Calculated properties

With optB88-vdW//rev-vdW-DF2, we obtain for WOCl<sub>4</sub>* dissociation into WCl<sub>4</sub>* and O* on the Si-terminated (112) surface of tetragonal WSi<sub>2</sub> with 7.2 preadsorbed H atoms per nm² (1.24 nm² cell) (remark: the same calculation in rev-vdW-DF2 missed its lab check on clean surfaces' barriers; the layer rearranges into a higher form than its reference, and a lower one may exist; any barrier to entering the layer is left out; DFT didn't follow the whole path) an energy of the transition state relative to the gas-phase reactant of -0.25 eV. Calculations on an osmium-on-magnesium substitution (OsMg) in rocksalt magnesium oxide (net spin 2 μB at charge +2 and 1 μB at charge +1) with hybrid DFT (HSE06) yield a mass-weighted displacement ΔQ between the charge states (+2/+1) of 1.04 amu^½ Å and a largest displacement of an atom between the charge states (+2/+1) of 0.10 Å. Calculations on an In atom (bonded to 6 O; 2.54 Å from the defect) at interstitial H (charge -1; as a hydroxyl; nearest metals Zn at 2.4 Å, In at 2.5 Å, Zn at 2.8 Å, Zn at 2.8 Å and Zn at 2.9 Å) in a-InZnO (In:Zn = 2:1) with HSE06 on r2SCAN geometries (remark: such values missed their lab check, which had only other elements; a learned potential made the glass; it may ionize in a larger cell; metals trap two of the electrons, and in HSE06 such forms are almost never as stable as charge +1; includes a lasting rearrangement of the glass) yield a quadrupole coupling C_Q of ¹¹⁵In of 130 MHz. Calculations on the insertion SiH<sub>2</sub>Cl<sub>2</sub>(g) + GeH<sub>2</sub>(g) → GeH<sub>2</sub>ClSiH<sub>2</sub>Cl(g) with CCSD(T)//ωB97X-D3(BJ) (remark: the same calculation in ωB97M-V missed its lab check on activation energies; its basis overbinds saddles with such heavy atoms, so the barrier is probably too low) yield an activation enthalpy at 298 K (from separated reactants, singlet path) of 9.3 kJ/mol. Calculations on a Si dangling bond (backed by two O and one Si) near the interface of SiO2 on Si(111) (1.4 Å into the amorphous SiO2 from interface 1, total charge 0, reaction: Si• + NH3 → Si-NH2 + H) with hybrid DFT (HSE06) (remark: one path at one site in one model; the bonds that change differ from those named; the released atom ends up bonded, not free; only one step of a longer route, starting from an intermediate; not checked against measurements) yield a reverse barrier of 0.31 eV. With r2SCAN-D4/SMD//B3LYP-D4, we obtain for the reaction of SiF<sub>3</sub>-SiH<sub>3</sub> with H<sub>2</sub>O<sub>2</sub>/HCl in water (Si-Si bond oxidation, silicon cluster model) (3 further explicit waters, etchant at 1 mol/L, its parts already together, multistep oxidation) (remark: this method missed its lab check; in ωB97M-V/SMD it lies below a neighboring minimum, so is no barrier from that side) a Gibbs energy of the first transition state relative to the separated reactants (Si-O forms and H transfer, 25 °C) of 34.6 kJ/mol. With DFT (r2SCAN), we obtain for the (010) surface of ZrO2 (P21/c) (baddeleyite structure, axes a < b < c, β = 99°, 15.7 Å slab, relaxed in the 1×1 cell, cut between atomic planes 0.08 Å apart, with O outermost on both sides, for the O atom 0.01 Å below the outermost atom) (remark: may depend on the slab's thickness; the slab may have begun to change phase, so it may depend on the thickness) an outward displacement from the bulk site of 0.00 Å, a lateral displacement from the bulk site of 1.05 Å, a Bader charge of -1.24 e and a shortest O-Zr distance of 1.989 Å. With RPBE//rev-vdW-DF2, we obtain for acac dissociation from adsorbed Ir(acac)(CO)<sub>2</sub> into Ir(CO)<sub>2</sub>* + acac* on Al-precovered Ir(111) (11.2 Al/nm²) (1.61 nm² cell, acac: acetylacetonate) (remark: the surface itself rearranges; the layer rearranges into a higher form than its reference, and a lower one may exist; the search may have missed a lower arrangement of the layer; no saddle was found on the path) an energy of the proposed path's top relative to the gas-phase reactant of -1.74 eV. With r2SCAN+rVV10, we obtain for the reaction O-H* + Ti(NMe2)4 → O-Ti(NMe2)3* + HNMe2 (first ligand exchange) on Si(100)-(2×1), with one OH and one H on each dimer, and every OH on the same side of the row (1.18 nm² cell) a H-N distance at the transition state (a bond that the reaction forms) of 1.52 Å, a Ti-O distance at the transition state (a bond that the reaction forms) of 2.22 Å, a O-H distance at the transition state (a bond that the reaction breaks) of 1.06 Å and a Ti-N distance at the transition state (a bond that the reaction breaks) of 2.12 Å. With ωB97M-V/SMD//B3LYP-D4, we obtain for the aqueous cleavage of the Si-As bond of SiH2(OH)-AsH2 (a cluster model of arsenic-doped silicon) by water (helped by H3PO4) (3 further explicit waters, etchant at 1 mol/L, direct path with no adduct) (remark: this method missed its lab check) a gas-phase electronic part of the Gibbs energy barrier at 25 °C of 8.5 kJ/mol, a continuum solvation part of the Gibbs energy barrier at 25 °C of 24.8 kJ/mol, a zero-point part of the Gibbs energy barrier at 25 °C of -3.9 kJ/mol, a thermal enthalpy part of the Gibbs energy barrier at 25 °C of -1.6 kJ/mol and an entropic (-TΔS) part of the Gibbs energy barrier at 25 °C of 55.5 kJ/mol. With RPBE on r2SCAN geometries, we obtain for Y substituting for Zr in amorphous ZrB<sub>2</sub> (mean over sites) (remark: not checked against measurements; a learned potential made the glass; sites were chosen for an easy hop of the host's atom) a binding energy to a neighbouring Zr vacancy (positive if they attract) of 0.15 eV, a barrier to hop into a neighbouring Zr vacancy of 0.95 eV and an activation energy of the vacancy hop relative to Zr's own (barrier difference less binding) of -0.67 eV. Calculations on rutile GeO2 (P42/mnm) with Nb on 6.25% of the Ge sites (2.2×10²¹ cm⁻³) (periodic array of neutral dopants, at the undoped r2SCAN lattice, no spin-orbit coupling) with HSE06 on r2SCAN geometries (remark: not checked against measurements) yield a calculated band gap of the undoped host of 3.719 eV. With rev-vdW-DF2 with HSE06 band edges, we obtain for a strontium-on-cerium substitution (SrCe) in ceria (CeO<sub>2</sub>) (Fm-3m) (with the pure elements as reservoirs) (remark: not checked against measurements) a formation energy with Fermi level in mid gap of 4.57 eV and a most stable charge with Fermi level in mid gap of -2 e. Calculations on an O atom (bonded to 1 Ga and 3 Zn at 1.88 to 2.04 Å) in a-GaZnO (Ga:Zn = 1:2) (defect-free, quenched sample 6) with LAK on r2SCAN geometries (remark: such values missed their lab check; a learned potential made the glass) yield a quadrupole coupling C_Q of ¹⁷O of -2.68 MHz. Calculations on NbI<sub>4</sub>⁺ formation from gas-phase NbI<sub>5</sub> (e⁻ + NbI<sub>5</sub> → NbI<sub>4</sub>⁺ + I + 2e⁻) with CCSD(T)//ωB97X-D3(BJ) (remark: not checked against measurements) yield a thermochemical threshold energy at 0 K of 8.33 eV. With r2SCAN on HSE06 geometries, we obtain for Ag on Si's site in beta-Si3N4 (P63/m) (charge +1, spin 2, about Cs symmetry, nucleus: Si with 4 N at 1.71 to 1.76 Å, 1.76 Å from the atom with the most spin, the lower in axial coupling's size of 2 such) (remark: the ground state is unsure; the isotropic part lacks core polarization) an isotropic ²⁹Si hyperfine coupling a of 6.88 MHz and an axial ²⁹Si hyperfine coupling b (A∥ = a + 2b) of -0.21 MHz.